Computed values

## SnZrGe₂O₇ in C2
r2SCAN results
theoretical widest gap near the Fermi level: 3.339 eV
theoretical gap between filled and empty levels: 3.339 eV

## HgZn2S3 in Pmm2
WC results
theoretical widest gap near the Fermi level: 1.028 eV
theoretical gap between filled and empty levels: 1.028 eV